[r2SCAN] InNbPd2 [P4/mmm]: width of the hyperbolic region = 0.00 eV, mean imaginary part of the interband dielectric function from 800 to 2500 nm = 26
[r2SCAN] Sn4Au3CuCa2 [P-4m2]: width of the hyperbolic region = 0.00 eV, mean imaginary part of the interband dielectric function from 800 to 2500 nm = 25
[r2SCAN] InCu2Ca8 [C2/m]: width of the hyperbolic region = 0.00 eV, mean imaginary part of the interband dielectric function from 800 to 2500 nm = 40
[r2SCAN] RbNi4As3 [P4/mmm]: width of the hyperbolic region = 0.62 eV, mean imaginary part of the interband dielectric function from 800 to 2500 nm = 17
[r2SCAN+rVV10] Au2BiSb2 [R-3m]: width of the hyperbolic region = 0.00 eV, mean imaginary part of the interband dielectric function from 800 to 2500 nm = 38
[r2SCAN] In3AgLa [I4mm]: width of the hyperbolic region = 0.00 eV, mean imaginary part of the interband dielectric function from 800 to 2500 nm = 41
[r2SCAN] Zn2Ag4MgLa [R-3m]: width of the hyperbolic region = 0.00 eV, mean imaginary part of the interband dielectric function from 800 to 2500 nm = 48
[r2SCAN] GaZn7 [I4/mmm]: width of the hyperbolic region = 0.00 eV, mean imaginary part of the interband dielectric function from 800 to 2500 nm = 34
[r2SCAN] Zn4LaSr [Imm2]: width of the hyperbolic region = 0.00 eV, mean imaginary part of the interband dielectric function from 800 to 2500 nm = 47
[r2SCAN] Y5PdZn4 [P4/mmm]: width of the hyperbolic region = 0.00 eV, mean imaginary part of the interband dielectric function from 800 to 2500 nm = 25
[r2SCAN] AgPd3Y4 [Pmm2]: width of the hyperbolic region = 0.00 eV, mean imaginary part of the interband dielectric function from 800 to 2500 nm = 31
[r2SCAN] PbAu2Sr2 [Cmmm]: width of the hyperbolic region = 0.17 eV, mean imaginary part of the interband dielectric function from 800 to 2500 nm = 17
[r2SCAN] Al2Ag4Mg [R-3m]: width of the hyperbolic region = 0.00 eV, mean imaginary part of the interband dielectric function from 800 to 2500 nm = 37
[r2SCAN] Zn2CuMg8 [C2/m]: width of the hyperbolic region = 0.00 eV, mean imaginary part of the interband dielectric function from 800 to 2500 nm = 53
[r2SCAN] PdRh3Ca2Ge4 [P-4m2]: width of the hyperbolic region = 0.00 eV, mean imaginary part of the interband dielectric function from 800 to 2500 nm = 48
[r2SCAN] ordered AgIn0.25Ga0.75 [Imm2]: width of the hyperbolic region = 0.00 eV, mean imaginary part of the interband dielectric function from 800 to 2500 nm = 58